Computed values

[rev-vdW-DF2] 4-layer WS2 with AbA BcB AbA BcB stacking, stacking order: bottom → top, anions: uppercase, applied field: D/ε0 out of plane, positive direction: up, geometry: fixed, step: top vacuum − bottom vacuum, bare field drop: excluded (remark: not checked against measurements): electrostatic potential jump at a displacement field of -2 V/nm = -4220.9 mV, electrostatic potential jump at a displacement field of -1 V/nm = -2141.0 mV, electrostatic potential jump at a displacement field of -0.4 V/nm = -893.0 mV, electrostatic potential jump at a displacement field of 0 V/nm = -60.9 mV, electrostatic potential jump at a displacement field of 0.4 V/nm = 771.1 mV, electrostatic potential jump at a displacement field of 1 V/nm = 2019.1 mV
[rev-vdW-DF2] a 3-layer stack of MoS2 in AbA BcB CaC stacking, sites lettered from the bottom, anions in capitals, in an applied vertical field D/ε0, positive upward, atoms held fixed, steps are vacuum above minus below, without the applied field's own drop (remark: not checked against measurements): electrostatic potential jump at a displacement field of -2 V/nm = -3267.9 mV, electrostatic potential jump at a displacement field of -1 V/nm = -1695.0 mV, electrostatic potential jump at a displacement field of -0.4 V/nm = -753.8 mV, electrostatic potential jump at a displacement field of 0 V/nm = -126.3 mV, electrostatic potential jump at a displacement field of 0.4 V/nm = 501.3 mV, electrostatic potential jump at a displacement field of 1 V/nm = 1442.4 mV
[HSE06 on r2SCAN+rVV10 geometries] 4-layer stack of BN in Ab Bc Ab Bc stacking, stacking order: bottom → top, anions: uppercase, applied field: D/ε0 out of plane, positive direction: up, geometry: fixed, step: top vacuum − bottom vacuum, bare field drop: excluded (remark: not checked against measurements): electrostatic potential jump at a displacement field of -2 V/nm = -1501.6 mV, electrostatic potential jump at a displacement field of 0 V/nm = 109.6 mV, electrostatic potential jump at a displacement field of 2 V/nm = 1722.0 mV
[rev-vdW-DF2] a bilayer of α-In2Se3 (fourfold side down) on α-In2Se3 (fourfold side up) in AcBbA BcCaB stacking, sites lettered from the bottom, anions in capitals, in an applied vertical field D/ε0, positive upward, atoms held fixed, steps are vacuum above minus below, without the applied field's own drop (remark: not checked against measurements): electrostatic potential jump at a displacement field of -2 V/nm = -3479.2 mV, electrostatic potential jump at a displacement field of -1 V/nm = -1744.5 mV, electrostatic potential jump at a displacement field of -0.4 V/nm = -704.1 mV, electrostatic potential jump at a displacement field of 0 V/nm = -10.5 mV, electrostatic potential jump at a displacement field of 0.4 V/nm = 683.1 mV, electrostatic potential jump at a displacement field of 1 V/nm = 1723.6 mV
[r2SCAN+rVV10] 0°-aligned MoSe2/MoSe2 bilayer (bottom layer AbA, top layer BcB), stacking order: bottom → top, anions: uppercase, applied field: D/ε0 out of plane, positive direction: up, geometry: fixed, step: top vacuum − bottom vacuum, bare field drop: excluded (remark: not checked against measurements): electrostatic potential jump at a displacement field of -2 V/nm = -2273.9 mV, electrostatic potential jump at a displacement field of -1 V/nm = -1161.0 mV, electrostatic potential jump at a displacement field of -0.4 V/nm = -493.5 mV, electrostatic potential jump at a displacement field of 0 V/nm = -48.4 mV, electrostatic potential jump at a displacement field of 0.4 V/nm = 396.7 mV, electrostatic potential jump at a displacement field of 1 V/nm = 1064.1 mV
[LDA] few-layer InSe (3 layers, stacking order AbbA-BccB-CaaC), stacking order: bottom → top, anions: uppercase, applied field: D/ε0 out of plane, positive direction: up, geometry: fixed, step: top vacuum − bottom vacuum, bare field drop: excluded (remark: not checked against measurements): electrostatic potential jump at a displacement field of -2 V/nm = -4407.4 mV, electrostatic potential jump at a displacement field of -1 V/nm = -2215.7 mV, electrostatic potential jump at a displacement field of -0.4 V/nm = -901.2 mV, electrostatic potential jump at a displacement field of 0 V/nm = -25.0 mV, electrostatic potential jump at a displacement field of 0.4 V/nm = 851.2 mV, electrostatic potential jump at a displacement field of 1 V/nm = 2165.6 mV
[r2SCAN+rVV10] R-type WS2/MoS2 heterobilayer (WS2 on top) with AbA CaC stacking, sites lettered from the bottom, anions in capitals, strained to a common lattice, in an applied vertical field D/ε0, positive upward, atoms held fixed, steps are vacuum above minus below, without the applied field's own drop (remark: not checked against measurements): electrostatic potential jump at a displacement field of -2 V/nm = -1954.4 mV, electrostatic potential jump at a displacement field of -1 V/nm = -934.5 mV, electrostatic potential jump at a displacement field of -0.4 V/nm = -322.5 mV, electrostatic potential jump at a displacement field of 0 V/nm = 85.5 mV, electrostatic potential jump at a displacement field of 0.4 V/nm = 493.4 mV, electrostatic potential jump at a displacement field of 1 V/nm = 1105.7 mV
[r2SCAN+rVV10] a parallel bilayer of WSe2 in AbA BcB stacking, sites lettered from the bottom, anions in capitals, in an applied vertical field D/ε0, positive upward, atoms held fixed, steps are vacuum above minus below, without the applied field's own drop (remark: not checked against measurements): electrostatic potential jump at a displacement field of -2 V/nm = -2262.3 mV, electrostatic potential jump at a displacement field of -1 V/nm = -1155.0 mV, electrostatic potential jump at a displacement field of -0.4 V/nm = -490.8 mV, electrostatic potential jump at a displacement field of 0 V/nm = -47.8 mV, electrostatic potential jump at a displacement field of 0.4 V/nm = 394.9 mV, electrostatic potential jump at a displacement field of 1 V/nm = 1059.3 mV
[rev-vdW-DF2] monolayer MoSe2 on monolayer WSe2 at 0° twist with AbA BcB stacking, sites lettered from the bottom, anions in capitals, strained to a common lattice, in an applied vertical field D/ε0, positive upward, atoms held fixed, steps are vacuum above minus below, without the applied field's own drop (remark: not checked against measurements): electrostatic potential jump at a displacement field of -2 V/nm = -2366.0 mV, electrostatic potential jump at a displacement field of -1 V/nm = -1229.9 mV, electrostatic potential jump at a displacement field of -0.4 V/nm = -548.3 mV, electrostatic potential jump at a displacement field of 0 V/nm = -94.3 mV, electrostatic potential jump at a displacement field of 0.4 V/nm = 359.9 mV, electrostatic potential jump at a displacement field of 1 V/nm = 1041.0 mV
[rev-vdW-DF2] AbBcBbA BcCaCcB-stacked bilayer WSi2N4 with parallel layer orientation, stacking order: bottom → top, anions: uppercase, applied field: D/ε0 out of plane, positive direction: up, geometry: fixed, step: top vacuum − bottom vacuum, bare field drop: excluded (remark: not checked against measurements): electrostatic potential jump at a displacement field of -2 V/nm = -2980.9 mV, electrostatic potential jump at a displacement field of -1 V/nm = -1420.9 mV, electrostatic potential jump at a displacement field of -0.4 V/nm = -484.8 mV, electrostatic potential jump at a displacement field of 0 V/nm = 139.2 mV, electrostatic potential jump at a displacement field of 0.4 V/nm = 763.2 mV, electrostatic potential jump at a displacement field of 1 V/nm = 1699.4 mV
[LDA] α-In2Se3-type monolayer of Ga2S3 in its polar form, the polar form is taken with its fourfold metal below and sixfold above, in an applied vertical field D/ε0, positive upward, atoms held fixed, steps are vacuum above minus below, without the applied field's own drop (remark: not checked against measurements): electrostatic potential jump at a displacement field of -2 V/nm = -3010.6 mV, electrostatic potential jump at a displacement field of -1 V/nm = -2263.0 mV, electrostatic potential jump at a displacement field of -0.4 V/nm = -1814.4 mV, electrostatic potential jump at a displacement field of 0 V/nm = -1515.0 mV, electrostatic potential jump at a displacement field of 0.4 V/nm = -1215.6 mV, electrostatic potential jump at a displacement field of 1 V/nm = -766.5 mV